Computed values

With r²SCAN with spin-orbit coupling, by independent particles and with the shift to HSE06's gap, at 633 nm, we obtain for Bi12TiO20 in I23 (gap: HSE06, wavelength: 633, thickness: 500) an index of refraction at λ = 633 nm with spin–orbit interaction (if hν is below the direct bandgap) of 2.485 and an optical birefringence at λ = 633 nm (spin-orbit interaction included, provided ħω is below the direct bandgap) of 0.000.